Calculated properties

| Crystal | System | Theory | Remark | Result |
|---|---|---|---|---|
| amorphous oxide with a metal composition of In:Ga:Zn = 3:1:2 | O atom (bonded to 4 In; 3.99 Å from the defect) at an O vacancy (charge 0; the missing O was bonded to 2 In and 1 Ga; nearest metals In at 1.5 Å, In at 1.6 Å, Ga at 2.9 Å, Ga at 3.1 Å and In at 3.4 Å) | r2SCAN | such values missed their lab check; a learned potential made the glass; it may ionize in a larger cell; includes a lasting rearrangement of the glass; the sign means little, as η is near 1 | quadrupole coupling C_Q of ¹⁷O -1.70 MHz; field-gradient asymmetry η 0.97 |
| non-crystalline InGaZnO4 formed by cooling at 3 kelvin per picosecond | O atom (bonded to 3 Ga; 2.98 Å from the defect) at interstitial H (charge -1; as H on metal; nearest metals Ga at 1.6 Å, Zn at 2.0 Å, Zn at 2.4 Å, Ga at 3.1 Å and Zn at 3.1 Å) | r2SCAN | such values missed their lab check; a learned potential made the glass; usually not the lowest form at this charge | quadrupole coupling C_Q of ¹⁷O 5.39 MHz; field-gradient asymmetry η 0.58 |
| amorphous oxide with a metal composition of In:Ga:Zn = 5:1:3 | O atom (bonded to 1 In and 2 Ga; 1.65 Å from the defect) at interstitial H (charge -1; as a hydroxyl; nearest metals Ga at 2.4 Å, In at 2.4 Å, In at 2.7 Å, Ga at 2.9 Å and In at 2.9 Å) | HSE06 on r2SCAN geometries | such values missed their lab check; a learned potential made the glass; the structure isn't a minimum in HSE06; metals trap two of the electrons, and in HSE06 such forms are almost never as stable as charge +1; includes a lasting rearrangement of the glass | quadrupole coupling C_Q of ¹⁷O 5.09 MHz |
| amorphous oxide with a metal composition of In:Ga:Zn = 2:1:1 | O atom (bonded to 2 In and 1 Ga at 1.85 to 2.18 Å), defect-free quenched configuration #5 | HSE06 on r2SCAN geometries | such values missed their lab check; a learned potential made the glass | quadrupole coupling C_Q of ¹⁷O 3.84 MHz |
| amorphous In-Ga-Zn oxide (In:Ga:Zn = 3:2:1) | O atom (bonded to 3 In and 1 Ga; 2.51 Å from the defect) at interstitial H (charge +1; as a hydroxyl; nearest metals Ga at 2.4 Å, In at 2.6 Å, In at 2.9 Å, In at 2.9 Å and In at 3.1 Å) | HSE06 on r2SCAN geometries | such values missed their lab check; a learned potential made the glass; includes a lasting rearrangement of the glass | quadrupole coupling C_Q of ¹⁷O 2.38 MHz |
| amorphous oxide with a metal composition of In:Ga:Zn = 10:1:1 | O atom (bonded to 3 In; to 4 In without the defect; 2.74 Å from the defect) at interstitial H (charge -1; as a hydroxyl; nearest metals In at 2.4 Å, In at 2.5 Å, In at 2.6 Å, In at 2.9 Å and In at 3.1 Å) | HSE06 on r2SCAN geometries | such values missed their lab check; a learned potential made the glass; it may ionize in a larger cell; metals trap two of the electrons, and in HSE06 such forms are almost never as stable as charge +1 | quadrupole coupling C_Q of ¹⁷O -3.21 MHz |
| amorphous oxide with a metal composition of In:Ga:Zn = 5:1:6 | O atom (bonded to 2 In and 2 Zn at 1.89 to 2.57 Å), defect-free quenched configuration #4 | LAK on r2SCAN geometries | such values missed their lab check; a learned potential made the glass | quadrupole coupling C_Q of ¹⁷O -2.13 MHz |
| amorphous oxide with a metal composition of In:Ga:Zn = 2:1:3 | O atom (of a hydroxyl; neighbours Zn at 2.01 Å (which has 4 O), Zn at 2.02 Å (4 O), Zn at 2.04 Å (4 O); H at 0.979 Å; 0.98 Å from the defect) at interstitial H (charge +1; as a hydroxyl; nearest metals Zn at 2.5 Å, Zn at 2.5 Å, In at 2.7 Å, Zn at 2.7 Å and In at 3.0 Å) | r2SCAN | such values missed their lab check; a learned potential made the glass | quadrupole coupling C_Q of ¹⁷O -5.57 MHz; field-gradient asymmetry η 0.51 |
| amorphous In-Ga-Zn oxide (In:Ga:Zn = 1:2:1) | O atom (bonded to 1 In, 2 Ga and 1 Zn; 3.88 Å from the defect) at an O vacancy holding one H (charge -1; as H on metal; the missing O was bonded to 3 Ga; nearest metals Ga at 1.4 Å, Zn at 2.0 Å, Ga at 2.3 Å, Zn at 3.0 Å and Ga at 3.2 Å) | LAK on r2SCAN geometries | such values missed their lab check; a learned potential made the glass; metals trap two of the electrons, and in HSE06 such forms are almost never as stable as charge +1 | quadrupole coupling C_Q of ¹⁷O 1.91 MHz |
| amorphous indium zinc oxide with an atomic In:Zn ratio of 2:1 | O atom (bonded to 2 In and 2 Zn; 3.45 Å from the defect) at interstitial H (charge +1; as a hydroxyl; nearest metals Zn at 2.7 Å, In at 2.7 Å, In at 2.9 Å, Zn at 3.0 Å and In at 3.2 Å) | r2SCAN | such values missed their lab check; a learned potential made the glass | quadrupole coupling C_Q of ¹⁷O 3.39 MHz; field-gradient asymmetry η 0.18 |
| amorphous indium zinc oxide with an atomic In:Zn ratio of 1:3 | O atom (bonded to 2 In and 2 Zn at 2.00 to 2.29 Å), defect-free quenched configuration #3 | LAK on r2SCAN geometries | such values missed their lab check; a learned potential made the glass | quadrupole coupling C_Q of ¹⁷O 1.61 MHz |
| amorphous In2O3 (a-In2O3) | O atom (bonded to 4 In at 2.13 to 2.50 Å) (the higher in coupling of 2 such), defect-free quenched configuration #1 | r2SCAN | such values missed their lab check; a learned potential made the glass | quadrupole coupling C_Q of ¹⁷O 2.00 MHz; field-gradient asymmetry η 0.85 |
| amorphous In-Ga-Zn oxide (In:Ga:Zn = 2:3:1) | O atom (bonded to 3 Ga and 1 Zn; to 2 Ga and 1 Zn without the defect; 3.01 Å from the defect) at interstitial H (charge -1; as H on metal; nearest metals Zn at 1.6 Å, Ga at 1.9 Å, Zn at 2.3 Å, Ga at 2.8 Å and Ga at 3.0 Å) | LAK on r2SCAN geometries | such values missed their lab check; a learned potential made the glass; usually not the lowest form at this charge | quadrupole coupling C_Q of ¹⁷O -2.09 MHz |
| amorphous In-Ga-Zn oxide (In:Ga:Zn = 4:1:1) | O atom (bonded to 3 In and 1 Ga; 2.83 Å from the defect) at an O vacancy (charge +2; the missing O was bonded to 3 In and 1 Zn; nearest metals In at 2.4 Å, In at 2.4 Å, In at 2.5 Å, Zn at 2.5 Å and Zn at 3.2 Å) | HSE06 on r2SCAN geometries | such values missed their lab check; a learned potential made the glass | quadrupole coupling C_Q of ¹⁷O -2.80 MHz |
| amorphous indium gallium oxide with an atomic In:Ga ratio of 3:1 | O atom (bonded to 2 In and 1 Ga; to 3 In and 1 Ga without the defect; 1.93 Å from the defect) at an O vacancy (charge +2; the missing O was bonded to 3 In and 1 Ga; nearest metals Ga at 1.9 Å, In at 2.3 Å, In at 2.5 Å, In at 2.5 Å and In at 3.4 Å) | LAK on r2SCAN geometries | such values missed their lab check; a learned potential made the glass; includes a lasting rearrangement of the glass | quadrupole coupling C_Q of ¹⁷O -3.83 MHz |
| amorphous Ga-Zn oxide (Ga:Zn = 1:2) | O atom (bonded to 1 Ga and 3 Zn; 2.89 Å from the defect) at interstitial H (charge -1; as H on metal; nearest metals Zn at 1.7 Å, Zn at 1.7 Å, Zn at 2.8 Å, Ga at 2.8 Å and Zn at 3.1 Å) | r2SCAN | such values missed their lab check; a learned potential made the glass; usually not the lowest form at this charge | quadrupole coupling C_Q of ¹⁷O 3.42 MHz; field-gradient asymmetry η 0.61 |